At the transition-state theory on optB88-vdW//r2SCAN+rVV10 level, the reaction OH* + ethanedithiol → C2H5S2* + H2O (ethanedithiol = 1,2-ethanedithiol) on methylated amorphous SiO2 with 2.8 × 10¹⁴ Si-CH3/cm² and 1.4 × 10¹⁴ OH/cm² (SiOCH model) (at a gas pressure of 10 Pa, in a 1.45 nm² simulation cell) (remark: r2SCAN+rVV10 missed its lab check on sticking probabilities; a lower path may exist; one patch of a glass that a learned potential made; the slab may have a lower form; with estimated vibrations) shows an Arrhenius activation energy of the reaction from the adsorbed state at 250 °C of 1.78 eV, a log10(k/s⁻¹) from the adsorbed state at 250 °C of -5.3, a log10(k_rev/s⁻¹) at 250 °C of 3.5 and a log10 of the reaction probability at 250 °C of -13.3.